Calculated properties

gaseous InF3, name: indium trifluoride / ωB97M-V//ωB97X-D3(BJ) / F 2p AO contribution to the ionized MO (vertical ionization): 96 % / hole-orbital RMS radius (vertical ionisation): 2.0 Å
gaseous c-C3F6O, name: hexafluoropropylene oxide / ωB97M-V//ωB97X-D3(BJ) / F 2p AO contribution to the ionized MO (vertical ionization): 38 % / C 2p AO contribution to the ionized MO (vertical ionization): 29 % / O 2p AO contribution to the ionized MO (vertical ionization): 25 % / fraction of the vertically ionized orbital outside the occupied free-atom shells: 5 % / hole-orbital RMS radius (vertical ionisation): 1.6 Å
gaseous MgF2, name: magnesium difluoride / ωB97M-V//ωB97X-D3(BJ) / F 2p AO contribution to the ionized MO (vertical ionization): 99 % / hole-orbital RMS radius (vertical ionisation): 1.9 Å
gaseous CH3CHF2, name: 1,1-difluoroethane / ωB97M-V//ωB97X-D3(BJ) / F 2p AO contribution to the ionized MO (vertical ionization): 47 % / C 2p AO contribution to the ionized MO (vertical ionization): 32 % / H 1s AO contribution to the ionized MO (vertical ionization): 17 % / hole-orbital RMS radius (vertical ionisation): 1.5 Å